{"compound": "one H atom on free-standing monolayer h-BN with a single B vacancy", "method": "rev-vdW-DF2 on r2SCAN+rVV10 geometries", "remark": "barely checked against measurements", "binding energy at the most stable site (relative to the free atom, positive if bound) [eV]": 5.09, "formation energy at the deepest site with ½ H2 as reference [eV]": -2.67, "energy of the most stable site referenced to the pristine-sheet adatom [eV]": -5.02}
{"compound": "cubic aluminium (Al)", "space_group": "Fm-3m, cubic", "system": "Mo_Al-H_i pair, cell with 108 lattice sites, defect–defect distance 3.40 Å, 2 bridging host atoms, H 4-fold coordinated to Al", "method": "RPBE on rescaled r2SCAN geometries", "remark": "not checked against measurements", "binding energy of the complex (positive if association is favoured) [eV]": 0.078}
{"compound": "isolated Nb atom on defective free-standing ML 1T-SnS2 (one V_S, upper S sublayer)", "method": "rev-vdW-DF2 on r2SCAN+rVV10 geometries", "remark": "the same calculation in r2SCAN+rVV10 missed its lab check", "binding energy at the most stable site, relative to the free atom (positive = bound) [eV]": 8.80, "most favourable site energy, adatom on the perfect sheet taken as zero [eV]": -2.67}
{"compound": "hexagonal elemental ruthenium (Ru)", "space_group": "P6_3/mmc, hexagonal", "system": "defect pair of molybdenum and off-center fluorine, each replacing one ruthenium atom,, 3.54 Å pair in a 96-site cell, parent sites 4.27 Å apart, 3 host atoms common to both first shells, F–Ru coordination number 3", "method": "DFT (r2SCAN)", "remark": "this method missed its lab check on indium's pairs in Cu and Ag; may include binding to the vacancy beside F; the interaction reaches far, so further shells and periodic images may matter", "binding energy of the complex (positive if association is favoured) [eV]": -0.110}
{"compound": "cubic elemental rhodium (Rh)", "space_group": "Fm-3m, cubic", "system": "Al_Rh-H_i pair, cell with 108 lattice sites, defect–defect distance 4.25 Å, 1 bridging host atom, H 6-fold coordinated to Rh", "method": "PBEsol on rescaled r2SCAN geometries", "remark": "not checked against measurements", "binding energy of the complex (positive if association is favoured) [eV]": 0.013}
{"compound": "single Cs atom on freestanding 1H-NbS2 monolayer with an S divacancy formed by removing the top and bottom S atoms of one column", "method": "RPBE on rev-vdW-DF2 geometries", "remark": "the same calculation in r2SCAN+rVV10 missed its lab check; a lower state that displaces an atom of the sheet isn't counted", "binding energy at the most stable site, relative to the free atom (positive = bound) [eV]": 3.09, "most favourable site energy, adatom on the perfect sheet taken as zero [eV]": 0.21}
{"compound": "single Zr atom on freestanding monolayer 1H-MoSe2 with a V_Mo defect", "method": "RPBE on r2SCAN+rVV10 geometries", "remark": "the same calculation in r2SCAN+rVV10 missed its lab check", "binding energy at the most stable site, relative to the free atom (positive = bound) [eV]": 11.71, "energy of the transition state for crossing the sheet, with the free atom as zero [eV]": -5.61, "most favourable site energy, adatom on the perfect sheet taken as zero [eV]": -9.82, "saddle-point energy for permeation through the sheet, relative to an adatom on the pristine sheet [eV]": -3.72}
{"compound": "tetragonal copper dialuminide (CuAl2)", "space_group": "I4/mcm, tetragonal", "system": "Cl-O complex (off-center substitutional Cl at the Al site, interstitial O), theta phase, 96-site supercell, separated by 2.80 Å with 1 neighboring host atom in common, Cl and O adjacent to 3 and 3 Al respectively", "method": "RPBE on rescaled r2SCAN geometries", "remark": "not checked against measurements; the lone Cl has another site of nearly the same energy; may include binding to the vacancy beside Cl; may not be converged with the k-mesh", "binding energy of the complex (positive if association is favoured) [eV]": 0.085}
{"compound": "cubic molybdenum (Mo)", "space_group": "Im-3m, cubic", "system": "pair of substitutional Al and Cl atoms on the Mo sublattice, 108 sites, pair separation 5.13 Å, site-to-site distance 5.23 Å, zero shared host neighbours", "method": "RPBE on rescaled r2SCAN geometries", "remark": "the same calculation in r2SCAN missed its lab check on indium's pairs in Cu and Ag; may not be converged with the k-mesh", "binding energy of the complex (positive if association is favoured) [eV]": -0.017}
{"compound": "one Y atom on free-standing monolayer 1H-MoTe2 with two Te vacancies, one in each face and as close as they can be", "method": "r2SCAN+rVV10", "remark": "this method missed its lab check; at its deepest site the atom has taken the place of one Mo, which it pushed off", "binding energy at the most stable site, relative to the free atom (positive = bound) [eV]": 5.28, "most favourable site energy per Y atom relative to bulk Y [eV]": -0.95, "most favourable site energy, adatom on the perfect sheet taken as zero [eV]": -3.26}
{"compound": "one Nb atom on free-standing monolayer 1H-MoTe2 with two Te vacancies, one in each face and as close as they can be", "method": "rev-vdW-DF2 on r2SCAN+rVV10 geometries", "remark": "the same calculation in r2SCAN+rVV10 missed its lab check", "binding energy at the most stable site, relative to the free atom (positive = bound) [eV]": 6.28, "energy of the transition state for crossing the sheet, with the free atom as zero [eV]": -5.39, "most favourable site energy, adatom on the perfect sheet taken as zero [eV]": -3.88, "saddle-point energy for permeation through the sheet, relative to an adatom on the pristine sheet [eV]": -3.00}
{"compound": "cubic columbium (Nb)", "space_group": "Im-3m, cubic", "system": "H-N interstitial pair, 108-site supercell, H–N distance 2.58 Å, 2 shared host neighbors, H coordinated by 4 Nb and N by 6 Nb", "method": "PBEsol on rescaled r2SCAN geometries", "remark": "not checked against measurements; the interaction reaches far, so further shells and periodic images may matter", "binding energy of the complex (positive if association is favoured) [eV]": -0.097}